Simulation summary

Ag2 As1 I1 Pb1 [P3m1], -1.5% biaxial strain in the (0001) plane / PBE+D3 / energy relative to the unstrained cell: 2.131 meV/atom / mean in-plane stress, positive in tension: -0.824 GPa
19H-SiC, +2% biaxial strain in the (10-10) plane / Vashishta (force field) / energy relative to the unstrained cell: 11.05 meV/atom / mean in-plane stress, positive in tension: 8.200 GPa
Ni1 Te1, ultrathin sheet, +2.4% biaxial strain in its plane / PET-OMat-S (machine-learned potential) / energy relative to the unstrained cell: 5.865 meV/atom / mean in-plane stress, positive in tension: 1.182 N/m
Ba2Si [Fm-3m], -0.75% biaxial strain in the (001) plane / PBEsol / energy relative to the unstrained cell: 0.870 meV/atom / mean in-plane stress, positive in tension: -0.409 GPa
Cs2 Na2 O5 Sb2 [Cm], +2% biaxial strain in the (010) plane, other dimensions held / MACE-MPA-0 (machine-learned potential) / energy relative to the unstrained cell: 2.153 meV/atom / mean in-plane stress, positive in tension: 0.647 GPa
Cl1 Sc1 Te1, ultrathin sheet, +3.6% uniaxial strain in its plane, at right angles to a shortest lattice vector / r2SCAN / energy relative to the unstrained cell: 1.154 meV/atom / uniaxial stress, positive in tension: 0.227 N/m
As7 Ga3 In4 [R3m], -3% biaxial strain in the (0001) plane, other dimensions held / PBEsol / energy relative to the unstrained cell: 22.11 meV/atom / mean in-plane stress, positive in tension: -4.913 GPa
cubic perovskite LaAlO3, -3% uniaxial strain along [110] / PET-OMAD-S (machine-learned potential) / energy relative to the unstrained cell: 11.39 meV/atom / uniaxial stress, positive in tension: -11.35 GPa
Cd1 Mg3 O4 [Pm-3m], -2% biaxial strain in the (001) plane / PET-OMat-S (machine-learned potential) / energy relative to the unstrained cell: 7.276 meV/atom / mean in-plane stress, positive in tension: -5.582 GPa
Ba1 Bi1 Sr1 [Imm2], -2.4% biaxial strain in the (100) plane / AM05 / energy relative to the unstrained cell: 10.20 meV/atom / mean in-plane stress, positive in tension: -1.730 GPa
galena (PbS) [Fm-3m], +3% uniaxial strain along [110] / PBEsol / energy relative to the unstrained cell: 4.396 meV/atom / uniaxial stress, positive in tension: 1.881 GPa
tetragonal HfO2, -1.5% biaxial strain in the (001) plane, other dimensions held / SCAN / energy relative to the unstrained cell: 11.65 meV/atom / mean in-plane stress, positive in tension: -10.78 GPa
rhombohedral Sb, +1.2% biaxial strain in the (0001) plane / PBEsol / energy relative to the unstrained cell: 2.580 meV/atom / mean in-plane stress, positive in tension: 1.150 GPa
Al2 H8 Mg1, ultrathin sheet, +1.5% biaxial strain in its plane / PBEsol / energy relative to the unstrained cell: 0.522 meV/atom / mean in-plane stress, positive in tension: 0.371 N/m
SnGe2Si5 [P3m1], +1.6% biaxial strain in the (0001) plane / GFN1-xTB (tight binding) / energy relative to the unstrained cell: 5.356 meV/atom / mean in-plane stress, positive in tension: 2.257 GPa
perovskite TiFeO3 [Pnma], -1% biaxial strain in the (100) plane / SevenNet-l3i5 (machine-learned potential) (remark: not the ground state) / energy relative to the unstrained cell: 1.629 meV/atom / mean in-plane stress, positive in tension: -2.533 GPa
Mg1 O2 Sn1, ultrathin sheet, -3% uniaxial strain along a shortest lattice vector / PET-OMat-S+D3(BJ) (machine-learned potential) / energy relative to the unstrained cell: 3.784 meV/atom / uniaxial stress, positive in tension: -0.992 N/m
C1 Mo2 N1 Ti2 [Imm2], +1.6% biaxial strain in the (100) plane, other dimensions held / PET-OMat-S (machine-learned potential) / energy relative to the unstrained cell: 9.487 meV/atom / mean in-plane stress, positive in tension: 7.406 GPa
wurtzite GaN [P63mc], -0.5% biaxial strain in the (0001) plane / Stillinger-Weber (force field) / energy relative to the unstrained cell: 0.733 meV/atom / mean in-plane stress, positive in tension: -2.061 GPa
HfSe2, sheet, +1.6% uniaxial strain in its plane, at right angles to a shortest lattice vector / PBEsol / energy relative to the unstrained cell: 2.075 meV/atom / uniaxial stress, positive in tension: 1.095 N/m
Cd1 Mg1 O4 Zn2 [R3m], +2.25% biaxial strain in the (11-20) plane / MACE-MPA-0+D3(BJ) (machine-learned potential) / energy relative to the unstrained cell: 7.919 meV/atom / mean in-plane stress, positive in tension: 4.337 GPa
Pb1 Se1 Sn1 Te1 [P4/mmm], +3% uniaxial strain along [100], other dimensions held / PET-MAD-S 1.6 (machine-learned potential) / energy relative to the unstrained cell: 5.802 meV/atom / uniaxial stress, positive in tension: 1.952 GPa
SiO2 [P6222], -3.6% uniaxial strain along [1-100] / Vashishta (force field) / energy relative to the unstrained cell: 3.659 meV/atom / uniaxial stress, positive in tension: -2.348 GPa
β-Ag2HgI4, +1.2% biaxial strain in the (001) plane / PBE / energy relative to the unstrained cell: 0.510 meV/atom / mean in-plane stress, positive in tension: 0.163 GPa
C2 Nb1 Ta1 [P4/mmm], -1.5% biaxial strain in the (110) plane / SevenNet-l3i5 (machine-learned potential) / energy relative to the unstrained cell: 12.18 meV/atom / mean in-plane stress, positive in tension: -11.93 GPa
Co1 Fe2 Pt1 [Amm2], +1.5% uniaxial strain along [001] / MACE-MPA-0 (machine-learned potential) / energy relative to the unstrained cell: 1.208 meV/atom / uniaxial stress, positive in tension: 2.032 GPa
Se1 Te1 W1 [P63mc], -2.25% biaxial strain in the (0001) plane / PBE+D3(BJ) / energy relative to the unstrained cell: 14.19 meV/atom / mean in-plane stress, positive in tension: -4.803 GPa
stannite Cu2ZnGeTe4, +1% biaxial strain in the (100) plane / PBE+D3(BJ) / energy relative to the unstrained cell: 1.086 meV/atom / mean in-plane stress, positive in tension: 0.625 GPa
Ge2 Si1 Sn1 [P3m1], +3.6% uniaxial strain along [1-100] / PBE / energy relative to the unstrained cell: 9.217 meV/atom / uniaxial stress, positive in tension: 3.170 GPa
Mn1 Ni1 P1 [P-62m], +2.4% biaxial strain in the (10-10) plane, other dimensions held / PET-OMat-S (machine-learned potential) / energy relative to the unstrained cell: 11.78 meV/atom / mean in-plane stress, positive in tension: 6.378 GPa
AgHgAsS3 [Cc], -0.8% biaxial strain in the (010) plane / SevenNet-0 (machine-learned potential) / energy relative to the unstrained cell: 0.319 meV/atom / mean in-plane stress, positive in tension: -0.257 GPa
Cl6 Cs1 Ge2 Rb1 [Pm], -1.6% uniaxial strain along [100] / PBEsol / energy relative to the unstrained cell: 0.622 meV/atom / uniaxial stress, positive in tension: -0.269 GPa